DFT results

NaCdBS3 in Cc
functional: r2SCAN
density: 3.23 g/cm³
energy above competing phases: 35 meV/atom
cohesive energy: 3.70 eV/atom

Ca3SnTe4 in R-3m
functional: r2SCAN+rVV10
density: 4.84 g/cm³
energy above competing phases: 26 meV/atom
cohesive energy: 4.01 eV/atom

MgNb2B6 in P6/mmm
functional: r2SCAN
density: 5.53 g/cm³
cohesive energy: 6.38 eV/atom
states at Fermi level: 0.164 per eV per atom

BaCuAg in P-6m2
functional: r2SCAN
density: 6.26 g/cm³
energy above competing phases: 52 meV/atom
cohesive energy: 3.06 eV/atom
states at Fermi level: 0.38 per eV per atom

AlIrSe3 in R-3
functional: r2SCAN+rVV10
density: 7.65 g/cm³
energy above competing phases: 117 meV/atom
cohesive energy: 4.47 eV/atom

dinickel boride in Fm-3m
functional: r2SCAN
density: 7.62 g/cm³
energy above competing phases: 38 meV/atom
cohesive energy: 5.42 eV/atom
states at Fermi level: 0.40 per eV per atom
experiment: Ni2B (I4/mcm): density 7.9 g/cm³ (298 K)

Li6GeSbSe2 in I4/mmm
functional: vdW-DF3-opt2
density: 3.56 g/cm³
energy above competing phases: 101 meV/atom
states at Fermi level: 0.19 per eV per atom

Cs2MgSnTe4 in I-42m
functional: r2SCAN+rVV10
density: 4.93 g/cm³
energy above competing phases: -18 meV/atom
cohesive energy: 3.06 eV/atom

GaAl2As3 in P63mc
functional: r2SCAN+rVV10
density: 4.26 g/cm³
energy above competing phases: 4 meV/atom
cohesive energy: 3.83 eV/atom

KNbTe2 in P-6m2
functional: r2SCAN+rVV10
density: 5.77 g/cm³
energy above competing phases: 32 meV/atom
cohesive energy: 3.97 eV/atom

BaIr2As2 in I4/mmm
functional: r2SCAN
density: 10.37 g/cm³
energy above competing phases: -33 meV/atom
cohesive energy: 5.16 eV/atom
states at Fermi level: 0.54 per eV per atom

BaMgAs2 in Imm2
functional: r2SCAN
density: 4.72 g/cm³
energy above competing phases: 40 meV/atom
cohesive energy: 3.42 eV/atom
states at Fermi level: 0.12 per eV per atom